Calculated properties

Calculations on Fe substituting for Zn in Cu2ZnSiSe4 [Pmn21] (1 in 4) with DFT (r2SCAN) yield a net magnetic moment of the simulation cell (spin only) of 4 Bohr magnetons and a maximum spin magnetic moment on a single atom of 3.348 Bohr magnetons.
Calculations on SiC [#36] with GFN1-xTB (tight binding) yield a reciprocal of the direction-averaged inverse hole effective mass of 0.923 m0. Measurements on SiC (phase not stated) find a hole mass of 1 m_e (mean value).
Calculations on a sheet of InSbSe3 [P3m1] (1 layer) with DFT (LDA) (remark: doubtful) yield a CBM depth below vacuum of 4.62 eV.
With MACE-MPA-0 (machine-learned potential), we obtain for a neutral B interstitial in Ta6WC7 [P-1] (42-atom cell, from the pure elements) an E_f of 2.60 eV.
With r2SCAN+SOC, we obtain for a W dopant on a Hf site (W_Hf) (6-fold site) in Hf3Ge2 [#127] (1 in every 18 substituted) (remark: doubtful: it includes the strain energy of another functional's geometry) an energy of substitution of 1.84 eV.
With PET-OMat-S (machine-learned potential), we obtain for MoNi2Ge3 [#26] a wavenumber of the lowest-lying optical phonon at the Brillouin zone centre (negative if imaginary) of 95.41 cm^-1.
With DFT (r2SCAN), we obtain for a neutral Co vacancy in ZrCo3Ni3Ge6 [P31m] (39-atom cell) an electronic density of states near the Fermi level (within about 0.4 eV) of 0.614 states/eV per atom.
Calculations on a neutral O monovacancy (V_O) in TiZr3O [#221] (35-atom supercell, referenced to the pure elements) with DFT (r2SCAN) yield an E_f of 6.46 eV.